Simulation summary

r2SCAN run on HfZr2Se3Te3, As at the Te position (As_Te) (site 3 of 3) in a sheet, 1 in 9 finished: substitution energy E_sub = 0.91 eV